Simulation summary

Formula, Symmetry, Case, Functional, Result
In3Al2N3P2, Cm, "(010) surface, 3.6 Å film", r2SCAN, mean distance to the nearest neighbour 1.987 Å; distance between the film's outermost nuclei 4.625 Å; shortest distance between two atoms 1.782 Å
ordered In0.25Al0.75As0.75Sb0.25, P3m1, "(11-20) surface, 10.4-Å-thick slab", HSE06, calculated band gap 1.68 eV